First-principles data

the reaction Ru(CH2CHCHCH2)(PhEt)* → Ru(PhEt)* + CH2CHCHCH2* on Ru(10-15) precovered with 5.9 O per nm², 1.69 nm² cell, PhEt: ethylbenzene; rev-vdW-DF2 (remark: the layer rearranges into a higher form than its reference, and a lower one may exist; the search may have missed a lower arrangement of the layer); length of the breaking Ru-C bond in the transition state: 2.79 Å; absolute value of the transition-state imaginary frequency, frozen slab: 21 cm^-1; net atomic Bader charges summed over the adsorbate in the transition state: -0.11 e; ZPE correction to Ea,fwd: 0.00 eV